First-principles data

HSE06-D3(BJ)//r2SCAN+rVV10 predicts that the reaction C2H2(g) → C2H2* (addition to dangling bonds; one C atom bonds to each site) at two top atoms that surface each other across a trough (bare Si and bare Si) on otherwise H-saturated Si(110) (surface cell area 1.25 nm²) (remark: r2SCAN+rVV10 missed its lab check on barriers) has an E_a from the adsorbed state of 0.08 eV, a transition-state energy relative to the separated reactants of -0.13 eV, an energy barrier of the reverse step of 2.96 eV and an overall activation energy, largest rise from any state to a later one of 0.08 eV.
optB88-vdW//rev-vdW-DF2 gives the reaction 33/2 Mo(s) + MoHCp(CO)3(g) → 8 Mo2C(s) + 3/2 MoO2(s) + 3 H2(g) (remark: this method missed its lab check, putting depositions too far uphill) a reaction energy without zero-point or thermal corrections of -9.63 eV, a reaction free energy ΔG(T = 200 °C, p_i = 1 bar for each gas) of -10.77 eV, a reaction free energy ΔG(T = 300 °C, p_i = 1 bar for each gas) of -10.84 eV and a reaction free energy ΔG(T = 400 °C, p_i = 1 bar for each gas) of -10.93 eV.
detailed balance with unit sticking on r2SCAN+rVV10//rev-vdW-DF2 predicts that Al(N(CH3)2)Cl2 adsorbed on Al/Ni-terminated NiAl(110) (remark: the same calculation in rev-vdW-DF2 missed its lab check on binding energies) has a log10 k_des(200 °C) in s⁻¹ of -6.1, a log10 k_des(300 °C) in s⁻¹ of -2.0 and a log10 k_des(400 °C) in s⁻¹ of 1.0.
DFT-r2SCAN gives a Zn atom (bonded to 4 O; 2.28 Å from the defect) at interstitial H (charge -1; as a hydroxyl; nearest metals Zn at 2.3 Å, In at 2.5 Å, In at 2.6 Å, In at 2.7 Å and In at 2.9 Å) in InGaZnO4 quenched into the amorphous state at 270 K ps⁻¹ (remark: not checked against measurements; a learned potential made the glass; metals trap two of the electrons, and in HSE06 such forms are almost never as stable as charge +1; without the cell's charged background, about 0.2 eV higher per unit of positive charge; with the core hole its sign may differ) an initial-state Zn 1s core-level binding energy shift relative to the Zn average in the defect-free film of 0.05 eV and a Zn 1s binding energy shift in the initial-state approximation, relative to the same atom without the defect of -0.16 eV.
transition-state theory on ωB97M-V//r2SCAN+rVV10 gives the reaction N-Si(SiCl3)Cl2* + NH3 → N-Si(SiCl3)Cl(NH2)* + HCl (co-reactant's ligand exchange; following N-H* + Si2Cl6 → N-Si(SiCl3)Cl2* + HCl; the grafted Si is bonded to one NH of the surface; SiCl3 = trichlorosilyl) on β-phase Si3N4(0001) with surface group densities of 6.0 nm⁻² (NH2) and 6.0 nm⁻² (NH) (surface cell area 1.50 nm²) (remark: r2SCAN+rVV10 missed its lab check on barriers; the products lie above the transition state; the saddle may be that of another motion) a log10(rate/s⁻¹) per free site from the gas at 1 Torr, 100 °C of 0.5, a log10(rate/s⁻¹) per free site from the gas at 1 Torr, 200 °C of 0.9, a log10(rate/s⁻¹) per free site from the gas at 1 Torr, 300 °C of 1.3, a log10(rate/s⁻¹) per free site from the gas at 1 Torr, 400 °C of 1.5, a log10 of the surface reaction rate constant in s⁻¹, starting from the adsorbed state, at 100 °C of 6.2 and a log10 of the surface reaction rate constant in s⁻¹, starting from the adsorbed state, at 200 °C of 7.9.
harmonic transition-state theory on RPBE//rev-vdW-DF2 gives the cyclo[CCHCHCHCHCH](a) → CHCHCHCHCCH(a) step on a TiN(100) slab with mixed N–Ti termination a log10 k_f(200 °C) in s⁻¹ of -23.0, a log10 k_f(300 °C) in s⁻¹ of -16.7, a log10 k_f(400 °C) in s⁻¹ of -12.3 and a log₁₀ of the backward rate constant k_b (s⁻¹) at 300 °C of 6.1.
harmonic transition-state theory on r2SCAN+rVV10//rev-vdW-DF2 gives the reaction SiN(C(CH3)(NCH(CH3)2))(CH(CH3)2)* → iPr-amd* + Si* on Si-terminated NiSi2(111) (iPr-amd: N,N'-diisopropylacetamidinate) (remark: the same calculation in rev-vdW-DF2 missed its lab check on barriers) a log10 k_f(200 °C) in s⁻¹ of 1.9, a log10 k_f(300 °C) in s⁻¹ of 4.0, a log10 k_f(400 °C) in s⁻¹ of 5.4 and a log₁₀(k_−1/s⁻¹), reverse step, per site with θ = 1 for each reacting adsorbate, T = 300 °C of 1.9.
DFT-r2SCAN gives a Pd dopant on a C site (PdC) in 4H-SiC (polytype 4H, h site of the C sublattice, defect charge +2) an off-center displacement of Pd of 0.02 Å.
DFT-r2SCAN gives a Si dangling bond (backed by two Si and one Ge, a centre of the Pb family) near the interface of SiO2 on Si0.75Ge0.25(001) strained to Si (0.9 Å into the Si0.75Ge0.25 from interface 1, total charge +1, reaction: Si-H → bare Si + H in a nearby bond) (remark: one path at one site in one model; more than one step, with one saddle converged; the same calculation in HSE06 missed its lab check) an energy of the transition state relative to the neutral passivated site alone and a hole at the valence edge of Si0.75Ge0.25 of 2.77 eV.
DFT (LDA) predicts that a 4-monolayer-thick MoS2 film stacked AbA/BcB/AbA/BcB from bottom to top (stacking read from the bottom up, capitals denote anions, doped in a symmetric double-gate geometry, carrier temperature 300 K, ions clamped, steps taken as upper minus lower vacuum after extrapolating each to halfway between the outermost atomic planes) (remark: the same calculation in r2SCAN+rVV10 missed its lab check) has an electrostatic potential difference across the stack at an electron concentration of 3×10¹³ cm⁻² of -60.8 mV.
DFT-r2SCAN gives hcp-Ru STGB (10-11)[1-210] with S solute (1 solute atom per 0.66 nm²) (remark: not checked against measurements) an E(solute at its as-cleaved free-surface site) − E(solute on a substitutional site in bulk Ru) of -3.79 eV.
r2SCAN+rVV10 gives AlHMe2 adsorbed on bare RuAl(110) (coverage 1.00 per nm², intact) (remark: partly dissociated, with a bond stretched by over 18%; at best metastable, as a reacted form is lower in r2SCAN+rVV10) a shortest bond length between an Al atom of the adsorbate and an Ru atom of the surface of 2.56 Å, a shortest bond length between an H atom of the adsorbate and an Ru atom of the surface of 1.66 Å, a largest adsorption-induced change in Al-H bond length of 0.329 Å and a largest adsorption-induced change in Al-C bond length of 0.036 Å.
ωB97M-V//ωB97X-D3(BJ) predicts that the gas-phase dissociative ionization e⁻ + n-Si4H10 → SiH3SiHSiH2SiH3⁺ + H + 2 e⁻ (parent molecule: tetrasilane) (remark: not checked against measurements) has a 0 K thermochemical threshold energy of 10.24 eV.
r2SCAN+SOC + Boltzmann transport with a constant mean free path gives CsCl-type MgPd (crystal structure from r2SCAN) (remark: the same calculation in r2SCAN missed its lab check; the lattice has imaginary phonons at 295 K in one or more functionals) a Hall carrier density at 295 K from the absolute value of the average Hall coefficient of 9.92 ×10²² cm⁻³ and a μ_H/λ at 295 K (mean free path λ in nm) of 0.770 cm²/Vs.
HSE06 on r2SCAN geometries predicts that GaAs [F-43m, #216] (fully relaxed (110)[1-10] shear deformation) (remark: on a coarse k-mesh that may miss the band edges) has a band-gap energy at the highest point of the r2SCAN stress–strain curve of 0.00 eV.
LAK on r2SCAN geometries predicts that an O atom (neighbours Ga at 1.85 Å (which has 4 O), Zn at 2.01 Å (5 O), Zn at 2.04 Å (4 O), Zn at 2.07 Å (4 O); 2.53 Å from the defect) at interstitial H (charge 0; as H on metal; nearest metals Zn at 1.7 Å, Zn at 1.8 Å, Ga at 3.2 Å, Ga at 3.3 Å and Ga at 3.3 Å) in a-Ga-Zn-O (cation ratio Ga:Zn = 1:1) (remark: a learned potential made the glass; the structure isn't a minimum in HSE06; this form is never the stable one in HSE06) has an A_iso(¹⁷O) of -38.0 MHz, a smallest-magnitude principal value of the ¹⁷O hyperfine tensor of -17.8 MHz, a ¹⁷O hyperfine tensor eigenvalue of second-largest magnitude of -18.0 MHz and a principal value of A(¹⁷O) with the largest magnitude of -78.3 MHz.
CCSD(T)//ωB97X-D3(BJ) predicts that the gas-phase conversion of PtCl2(CO)2 to Pt(CH3O)Cl(CO)2 via protonolysis by CH3OH with release of HCl (remark: the same calculation in ωB97M-V missed its lab check on transition metals' reaction enthalpies) has an enthalpy change of the reaction at 298 K of 68.9 kJ/mol.
ωB97X-D3(BJ) predicts that the reactant complex for MoOF4(g) + SiH(OSiH3)3(g) → MoO(Si(OSiH3)3)F3(g) + HF(g) (singlet; second reactant: a molecular model of a hydride; surface modeled: silica) has a distance between the Mo and F atoms whose bond is broken in the reaction of 1.84 Å, a Mo–F Mayer BO (bond cleaved in the reaction) of 0.93, a distance between the H and Si atoms whose bond is broken in the reaction of 1.46 Å, a H–Si Mayer BO (bond cleaved in the reaction) of 0.99, a separation of the molybdenum and silicon atoms between which the reaction forms a bond of 3.52 Å and a MBO(Mo–Si) for the bond formed during the reaction of 0.00.
PBE0-D3(BJ) predicts that gaseous HN(CH3)2 has a minimum C–H bond length of 1.090 Å, a longest C–H bond distance of 1.10 Å, a C-N bond length of 1.45 Å and a N-H bond length of 1.01 Å.
scalar-relativistic r2SCAN predicts that an isolated pair of neutral Ar and Rb atoms (lowest electronic state found) has an E(HOMO) at a distance of 0.2 Å of -3.00 eV, an E(HOMO) at a distance of 0.25 Å of -3.07 eV, an E(HOMO) at a distance of 0.3 Å of -2.87 eV, an E(HOMO) at a distance of 0.35 Å of -2.70 eV, an E(HOMO) at a distance of 0.4 Å of -2.66 eV and an E(HOMO) at a distance of 0.45 Å of -5.10 eV.
DFT-r2SCAN predicts that a threefold-coordinated Ge atom with one dangling bond and three Ge neighbours, near the interface between HfO2 and Ge(001) (0.7 Å into the Ge from interface 2, the lower (001) face of Ge against HfO2, total charge +1, reaction: Ge-H + H in a bond of the channel → bare Ge + H2) (remark: one path at one site in one model; an end point may not be fully relaxed; may include a change elsewhere in the stack; more than one step, with one saddle converged; not checked against measurements) has a transition state (TS) energy with the noninteracting neutral dangling bond, H2 gas molecule and Ge valence-band-edge hole as the reference of 1.24 eV.
optB88-vdW//rev-vdW-DF2 predicts that MoBr3 adsorbed on Mo(111) (remark: the same calculation in rev-vdW-DF2 missed its lab check; some starts fell apart, so it may be short-lived) has an energy of adsorption (negative = exothermic) of -7.34 eV and a reaction energy of formation from solid molybdenum, gaseous HBr and gaseous H2 of -6.76 eV.
ωB97M-V//ωB97X-D3(BJ) predicts that the gas-phase dissociation CoCl2(NMe3)⁻ → CoCl(NMe3)⁻ + Cl (remark: not checked against measurements) has a 0 K dissociation energy of 5.52 eV.
PBE0-D3(BJ)//ωB97X-D3(BJ) predicts that gaseous YCp (name: (cyclopentadienyl)yttrium) (remark: not checked against measurements; a ground state's spin is unsure) has an ionization energy without geometry relaxation of 5.38 eV, an adiabatic IP of 5.31 eV, a vertical electron affinity EA_v of 0.54 eV and an adiabatic electron affinity (EA_a) of 0.62 eV.
harmonic transition-state theory on optB88-vdW//rev-vdW-DF2 gives CH2C(CH)CH2(ads) → CH2CCH2(ads) + CH(ads) on mixed-terminated (Al/Rh) RhAl(110) (remark: the same calculation in rev-vdW-DF2 missed its lab check on barriers; the saddle has no imaginary mode on a rigid slab) a log10 k_f(200 °C) in s⁻¹ of 5.3, a log10 k_f(300 °C) in s⁻¹ of 6.8, a log10 k_f(400 °C) in s⁻¹ of 7.8 and a log₁₀(k_−1/s⁻¹), reverse step, per site with θ = 1 for each reacting adsorbate, T = 300 °C of 8.5.
HSE06 on r2SCAN geometries gives an O atom (bonded to 2 Ga and 1 Zn at 1.83 to 1.98 Å) in a-In–Ga–Zn–O with cation ratio In:Ga:Zn = 1:4:1 (undefected host, quenched structure no. 2) (remark: such values missed their lab check; a learned potential made the glass) a ¹⁷O C_Q of -6.00 MHz.
B2GP-PLYP-D3(BJ)//ωB97X-D3(BJ) predicts that the PF + Cl⁻ channel of DEA to gaseous PFCl (remark: not checked against measurements) has a 0 K thermochemical threshold energy of -0.09 eV.
transition-state theory with Eckart tunneling on ωB97M-V//ωB97X-D3(BJ) gives the gas-phase reaction Si(CH3)3(N(CH3)2) + SiF(OSiH3)3 → SiF(CH3)3 + Si(OSiH3)3(N(CH3)2) (second reactant: a molecular model of a fluoride; surface modeled: silica) (remark: not checked against measurements) a base-10 logarithm of the high-pressure-limit probability of reaction per collision at 100 °C of -18.8, a base-10 logarithm of the high-pressure-limit probability of reaction per collision at 200 °C of -16.7, a base-10 logarithm of the high-pressure-limit probability of reaction per collision at 300 °C of -15.2 and a base-10 logarithm of the high-pressure-limit probability of reaction per collision at 400 °C of -14.1.
binary-encounter-Bethe (BEB) theory on Hartree-Fock orbitals with an ωB97M-V threshold gives gaseous COCl2 (name: carbonyl chloride) (remark: not checked against measurements) a Maxwellian electron-impact ionization rate coefficient at T_e = 2 eV of 7.9e-17 m³/s, a Maxwellian electron-impact ionization rate coefficient at T_e = 3 eV of 9.2e-16 m³/s, a Maxwellian electron-impact ionization rate coefficient at T_e = 5 eV of 7.8e-15 m³/s and a Maxwellian electron-impact ionization rate coefficient at T_e = 10 eV of 4.9e-14 m³/s.
DFT-r2SCAN gives a Zn atom (with a share of the trapped electrons; neighbours O at 1.94 and 1.98 Å; nearest metal Ga at 2.43 Å; 1.22 Å from the defect) at an O vacancy holding one H (charge -1; as H on metal; the missing O was bonded to 2 Ga and 1 Zn; nearest metals Zn at 1.2 Å, Ga at 1.8 Å, Ga at 2.2 Å, Zn at 3.1 Å and Zn at 3.6 Å) in a-In–Ga–Zn–O with cation ratio In:Ga:Zn = 1:3:2 (remark: such values missed their lab check; a learned potential made the glass; metals trap two of the electrons, and in HSE06 such forms are almost never as stable as charge +1; includes a lasting rearrangement of the glass) a ⁶⁷Zn C_Q of 44.9 MHz and an asymmetry parameter η of the electric field gradient tensor of 0.24.
PBEsol ΔSCF on r2SCAN+rVV10 geometries predicts that a C atom (in C4H11OSi; bonded to 3 H and Si; one of 2 alike) of the adsorbed product of the step O-H* + SiMe3(OEt) → O-SiMe2(OEt)* + CH4 on amorphous SiO2 with 4.1 OH per nm² (coverage 0.69 per nm²) (remark: not checked against measurements; one small patch, and a learned potential made the glass; the surface is metastable, as it has a lower form; the product may have lower forms) has a core-level C 1s binding-energy shift (relative to C bonded to 3 H and Si in gaseous SiMe3(OEt)) of 0.03 eV.
ωB97M-V//ωB97X-D3(BJ) predicts that gaseous HfCp(NMe2) (name: (cyclopentadienyl)(dimethylamido)hafnium) has a Hf(5d) character of the attached electron's orbital at the anion's equilibrium geometry of 77 %, a C(2p) character of the attached electron's orbital at the anion's equilibrium geometry of 12 %, a Hf(6s) character of the attached electron's orbital at the anion's equilibrium geometry of 6 % and a root-mean-square (RMS) radius of the orbital occupied by the extra electron in the geometry-optimized anion of 1.8 Å.